- H-saturated diamond(100)-(2×1) dimer rows, one H per dimer atom, etch step H2O2(g) → H2O (near the surface, with no covalent bond to it) + O (on a further C and a further H), with the surface's C-H parted (the first reaction of H2O2 near the C-C dimer bond of (*C)2(*CH)CH), cell area 1.01 nm²: HSE06-D3(BJ)//r²SCAN+rVV10 (remark: r2SCAN+rVV10 missed its lab check on barriers; another bond may react more easily) activation barrier (from the adsorbed state) 1.65 eV, transition-state energy (relative to the separated reactants) 1.49 eV, reverse barrier 4.62 eV, overall barrier (largest rise from any state to a later one) 1.65 eV
- amorphous Zr2Al2O7, reaction Al-O + H2 → Al-H + H-O of one molecule with one Al-O bond, at the bond with the lowest transition state found: r²SCAN on r²SCAN+rVV10 geometries (remark: barely checked against measurements; a learned potential made the glass; probably about 0.2 eV too low, to judge by coupled cluster on molecules; the search is unsure in glasses with a metal) activation barrier (from the molecule's lowest state beside the bond) 0.33 eV
- 4H-SiC(0001) with H on all other sites, reaction H(g) + SiH2Cl* → SiH2* + HCl(g) (abstraction by a radical) at a surface Si atom, co-adsorbed H on an adjacent Si, slab supercell with 0.98 nm² surface area per side: r²SCAN+rVV10 (remark: this method missed its lab check on barriers) activation barrier (from the adsorbed state) 0.31 eV, transition-state energy (relative to the separated reactants) 0.29 eV, reverse barrier (from the adsorbed products) 0.61 eV, overall barrier (largest rise from any state to a later one, desorption included) 0.31 eV
- hydroxylated α-quartz SiO$_2$(10-10) with 7.6 vicinal silanols nm⁻², etch step (*O)3Si(OH) + H2O(g) → (*O)2Si(OH)2 + *OH (H2O breaking the Si-O back bond, with a neighbouring group of the surface as the proton's relay), in-plane cell area of 1.31 nm²: rev-vdW-DF2//r²SCAN+rVV10 (remark: r2SCAN+rVV10 missed its lab check on barriers) activation barrier (from the adsorbed state) 2.38 eV, transition-state energy (relative to the separated reactants) 1.77 eV, reverse barrier 0.35 eV
- otherwise unpassivated Ge(001)-(2×1), reaction I* + H* → HI(g) (recombinative desorption) at the two atoms of one dimer (Ge-I and Ge-H), surface supercell of 2.56 nm²: RPBE//r²SCAN+rVV10 (remark: r2SCAN+rVV10 missed its lab check on barriers; a lower path may exist; no saddle was found) activation barrier 1.51 eV
- otherwise clean Si(001)-2×1, with its top layer of Ge, reaction PHC(CH3)3* → PH* + H* + CH2C(CH3)2(g) (β-hydride elimination; the group's β H atom goes to a surface Ge atom that is two bonds from its site) at the two atoms of one dimer (Ge-PHC(CH3)3 and Ge-H), 2.36 nm² cell: rev-vdW-DF2//r²SCAN+rVV10 (remark: not checked against measurements) activation barrier 2.16 eV, reverse barrier (from an intermediate) 1.16 eV
- amorphous Si2N2O with 1.7 NH2, 3.4 OH and 3.4 NH per nm², etch step (*NH)2(*O)SiF + HF(g) → (*NH)(*O)SiF2 + *NH2 (HF breaking the Si-N back bond, with a neighbouring group of the surface as the proton's relay), at a site where one Si atom starts bonded to F at 1.59, O at 1.64, N at 1.69, N at 1.71 Å, 1.18 nm² cell: HSE06-D3(BJ)//r²SCAN+rVV10 (remark: r2SCAN+rVV10 missed its lab check on barriers; its edge-sharing tetrahedra may be unusually reactive; one patch of a glass that a learned potential made; one site of one small amorphous model; the surface is metastable, as it has a lower form) activation barrier (from the adsorbed state) 1.36 eV, transition-state energy (relative to the separated reactants) 0.47 eV, reverse barrier 1.61 eV, overall barrier (largest rise from any state to a later one) 1.36 eV
- HfF$_4$(100) surface, ligand transfer F* + AlH(CH3)2 → H* + AlF(CH3)2, which hands H to a top Hf atom (originally bonded to 6 F), cell area 1.52 nm²: ωB97M-V//r²SCAN+rVV10 (remark: r2SCAN+rVV10 missed its lab check on barriers; a higher saddle may lie on the way; a lower path may exist) activation barrier (from the adsorbed state) 0.45 eV, transition-state energy (relative to the separated reactants) -1.37 eV, reverse barrier (from the adsorbed products) 0.31 eV, overall barrier (largest rise from any state to a later one, desorption included) 2.21 eV
- hydroxylated cubic bixbyite In$_2$O$_3$(111) with 3.4 bridging OH groups per nm², reaction O-SnBr3* + H2O → O-SnBr2(OH)* + HBr (co-reactant's ligand exchange; following O-H* + SnBr4 → O-SnBr3* + HBr; the grafted Sn is bonded to one O and one OH of the surface), surface supercell of 1.78 nm²: r²SCAN+rVV10 (remark: this method missed its lab check on barriers; a higher saddle may lie on the way; a lower path may exist; the barrier may be largely the molecule's release from another site) activation barrier (from the adsorbed state) 1.53 eV, transition-state energy (relative to the separated reactants) 0.42 eV, reverse barrier (from the adsorbed products) 0.08 eV, overall barrier (largest rise from any state to a later one, desorption included) 1.80 eV
- (111)-oriented nickel with a clean surface, etch step Cl2(g) → 2 Cl (each on 3 Ni) (Cl2 breaking its Cl-Cl bond), cell area 0.83 nm²: r²SCAN+rVV10 (remark: not checked against measurements; no saddle was found) activation barrier (from the start of the path) 0.00 eV
- CoCl$_2$(10-14) surface, ligand transfer Cl* + CF3COOH → CF3COO* + HCl, which hands CF3COO to a top Co atom (originally bonded to 5 Cl), cell area 1.49 nm²: HSE06-D3(BJ)//r²SCAN+rVV10 (remark: r2SCAN+rVV10 missed its lab check on barriers; a lower path may exist) activation barrier (from the adsorbed state) 0.97 eV, transition-state energy (relative to the separated reactants) 0.19 eV, reverse barrier (from the adsorbed products) 0.09 eV, overall barrier (largest rise from any state to a later one, desorption included) 1.17 eV
- Si(100)-2×1 slab with one OH on every dimer atom on one side of the row and one H on every dimer atom on the other, reaction O-H* + AlMe2(OiPr) → O-AlMe(OiPr)* + CH4 (first ligand exchange), simulation cell of area 1.18 nm²: RPBE//r²SCAN+rVV10 (remark: r2SCAN+rVV10 missed its lab check on barriers) activation barrier (from the adsorbed state) 0.57 eV, transition-state energy (relative to the separated reactants) 0.33 eV, reverse barrier (from the adsorbed products) 1.56 eV